Simulation summary

YNiAl5 (space group P4/mmm) by r²SCAN -> electronic DOS in a window of about ±0.4 eV centered on the Fermi energy 0.304 states/eV per atom
BaRhSbO6 (space group P312), Pd_Rh, site fraction 1/6 by Hartree-Fock (remark: doubtful: the cells may be in different spin or electronic states, so their differences needn't come from the stated change) -> largest local magnetic moment (spin contribution) 1.561 μB
La4Ti2Zn2Bi3AsO4 (space group Fmm2) by GGA-PBEsol (remark: doubtful: the cell and its end members may not have kept one structure) -> alloy formation enthalpy from the P-4m2 parent compounds La2TiZnAs2O2 and La2TiZnBi2O2 8.578 meV per atom
Ba3CaRh2O9 (space group P-3m1), F substituting for O (next to 1 Rh), 1 in 18 by GGA-PBEsol -> electronic DOS in a window of about ±0.4 eV centered on the Fermi energy 0.482 states/eV per atom, spin polarization near the Fermi level -29.86 %, net spin magnetic moment per cell 6.952 μB, largest local magnetic moment (spin contribution) 0.883 μB